Calculated properties

monoclinic SrInF5 (C2/c, monoclinic) was studied in r2SCAN+rVV10, where its calculated VBM–CBM gap equals 5.47 eV.

A Mn dopant on a Hf site (Mn_Hf) in triclinic Hf7SiO16 (P1, triclinic) was studied in r2SCAN, against HSE06's band edges, where its acceptor ionization energy ΔEA from the valence band edge equals 2.58 eV.